r²SCAN run on Pb3Si5 (I-42m), in the unit cell of Sn3Si5 (remark: without LO-TO splitting) finished: maximum zone-center phonon frequency (no LO-TO splitting) = 481 cm^-1
HSE06+BSE run on Na2Li2SnO4 (C2/m) finished: binding energy Eb of the lowest-energy direct exciton = 0.680 eV, first bright exciton energy EX = 3.188 eV, refractive index n at 589 nm with electron-hole interaction = 1.842
vdW-DF-cx run on TlGa3Al2Sb6 (P3m1) (remark: doubtful: it includes the strain energy of another functional's geometry) finished: heat of formation = -0.02 eV atom⁻¹
GGA-PBEsol run on Hf2TiN2 (R-3m), on the lattice of Hf2ZrN2 finished: phonon-limited in-plane resistivity ρab at room temperature = 113.1 micro-ohm cm, c-axis resistivity due to electron-phonon scattering at room temperature = 77.18 micro-ohm cm, λep = 0.544, conduction-electron mean free path at room temperature = 2.762 nm